Computed values

Q: What does SCAN give for In$_3$GaSe$_2$S$_2$ in P3m1 (biaxially strained by +1.5% in the (0001) plane) (remark: doubtful: it includes the strain energy of another functional's geometry)?
A: The energy relative to the unstrained cell is 3.651 meV/atom.